Computed values

Ti<sub>3</sub>Mo<sub>3</sub>Al<sub>2</sub> (R32) / HSE06 / density of states within about 0.4 eV of the Fermi energy: 0.722 states/eV per atom
TaPt<sub>14</sub>Cu (P4/mmm) / HSE06 / compression modulus: 266 GPa
MnGa<sub>12</sub> (Im-3), manganese-site copper, 1/4 substitution / r2SCAN+rVV10 (remark: doubtful) / M<sub>tot</sub> per cell: 8.87 μ_B
(110)-oriented Hf<sub>2</sub>MoPd surface (P4/mmm), thickness t = 9.3 Å / PBEsol / workfunction: 4.35 eV
ScV<sub>4</sub>Ru<sub>5</sub> (P4/mmm) / r2SCAN / density of states within about 0.2 eV of the Fermi energy: 1.109 states/eV per atom
nickel orthosilicate spinel, silicon-site silver, 1/4 substitution / optPBE-vdW / theoretical energy gap between occupied and unoccupied states: 0.000 eV
(100)-oriented HfTi<sub>2</sub>N<sub>2</sub> surface (Immm), thickness t = 7.7 Å / HSE06 / theoretical band-gap energy: 0.00 eV
ZrCuAl (P-6m2) / PBEsol / compression modulus: 115 GPa
(11-20)-oriented Al<sub>2</sub>BPAs<sub>2</sub> surface (P3m1), thickness t = 5.6 Å / r2SCAN / E<sub>vac</sub> − E<sub>VBM</sub>: 4.94 eV
(010)-oriented HfRhAs surface (Pnma), thickness t = 7.8 Å / HSE12s / workfunction: 4.37 eV
Ti2VC3 (I4/mmm), (100) surface, 9.0 Å film / MGGAC / theoretical band-gap energy: 0.00 eV
Sr2GeAsSb (P-1), (010) surface, 14.0 Å film / HSE06 (remark: doubtful: it includes the strain energy of another functional's geometry) / surface energy: 0.24 J m-2
IrPt7 (Fm-3m), neutral Pt vacancy (next to 2 Ir and 10 Pt), 32-atom cell, Ir-rich / r2SCAN+SOC (remark: doubtful: it includes the strain energy of another functional's geometry) / defect formation enthalpy ΔH<sub>f</sub>: 0.90 eV
(100)-oriented Fe<sub>8</sub>Pt surface (I4/mmm), thickness t = 8.6 Å / r2SCAN (remark: doubtful: it includes the strain energy of another functional's geometry) / surface energy: 2.44 J m-2
Bi2Se2Te (Immm), (100) surface, 6.4 Å film / r2SCAN / surface energy: 0.53 J m-2
ScAgAl (P-62c) / AM05 / density of states within about 0.4 eV of the Fermi energy: 0.525 states/eV per atom
CsInF<sub>3</sub> (R-3) / r2SCAN+D3(BJ)-ATM / theoretical maximum gap around the Fermi energy: 3.396 eV / theoretical energy gap between occupied and unoccupied states: 3.396 eV
Ti<sub>5</sub>Ta (P2/m) / TPSS / density of states within about 0.4 eV of the Fermi energy: 1.597 states/eV per atom
Y<sub>2</sub>ScTi<sub>3</sub>Pt<sub>3</sub> (Amm2) / SevenNet-l3i5 (machine-learned potential) / compression modulus: 110 GPa
(10-10)-oriented C14 NbMn<sub>2</sub> surface, thickness t = 4.1 Å / LDA (remark: doubtful: it includes the strain energy of another functional's geometry) / surface energy: 3.77 J m-2
Pd8Au3, (100) film, about 8 Å thick ({510} on the underlying cubic axes), with Ni for the outermost Pd / HSE06 / density of states within about 0.2 eV of the Fermi energy: 0.383 states/eV per atom / spin polarisation of the electronic states near the Fermi level: -41.59 % / largest on-site spin moment: 1.540 μ_B
Na2PdSe2 (Cmc21), Cl substituting for Se (site 2 of 2), 12.5% Cl / r2SCAN+D3(BJ) (remark: doubtful: the result may have an error that comes from the set-up or the analysis) / theoretical maximum gap around the Fermi energy: 0.344 eV
In2NP (Cm), Se substituting for P (site 3 of 3), 1 in 9 / r2SCAN+D3(BJ)-ATM / energy of substitution: -0.45 eV
Hf<sub>2</sub>Zr<sub>5</sub>NbN<sub>8</sub> (P2/m), neutral zirconium-on-hafnium antisite defect, simulation box of 32 atoms / r2SCAN+D3(BJ) / density of states within about 0.4 eV of the Fermi energy: 0.309 states/eV per atom
(010)-oriented Tl<sub>2</sub>PdClBr<sub>3</sub> surface (Amm2), thickness t = 10.1 Å / HSE06 / average nearest-neighbor distance: 2.628 Å / slab thickness between the outermost nuclei: 10.19 Å / closest atom–atom distance: 2.338 Å
TaNb<sub>2</sub>MoS<sub>8</sub> (Pmm2), neutral niobium-site vacancy (site 1 of 2), simulation box of 24 atoms / HSE06+D3(BJ) / density of states within about 0.4 eV of the Fermi energy: 0.341 states/eV per atom
BiBr (P-1), Sn substituting for Bi (site 3 of 4), 1 in 16 / MACE-MPA-0+D3(BJ) (machine-learned potential) / energy of substitution: 0.40 eV
CsSrCO<sub>3</sub>F (Amm2), strontium-site lutetium, 1/4 substitution / r2SCAN / energy of substitution: 2.62 eV
Na<sub>4</sub>Ca<sub>2</sub>Ge<sub>2</sub>ICl<sub>11</sub> (P1), two dopants in close proximity / r2SCAN / energy of the pair relative to the two isolated defects: -0.002 eV
SiN2 (Pa-3), Se substituting for N, 1 in 16 / TASK / M<sub>tot</sub> per cell: 1 μ_B / largest on-site spin moment: 0.226 μ_B
(100)-oriented Rh<sub>4</sub>CoNi<sub>5</sub> surface (C2/m), thickness t = 12.8 Å / HSEsol (remark: doubtful: the run may have ended in a false, metastable or unconverged electronic or spin state) / workfunction: 4.42 eV
La<sub>3</sub>Pd<sub>3</sub>Ge, (010) thin film, ~9 Å thick, indexed on the ordered crystal's axes, outermost La replaced by Y / PBEsol / density of states within about 0.2 eV of the Fermi energy: 0.725 states/eV per atom